| Crystal | Space group | Functional | Volume [Å³/atom] |
|---|---|---|---|
| Li₄BO₂I₃ | C2, monoclinic | GGA-PBE | 25.4 |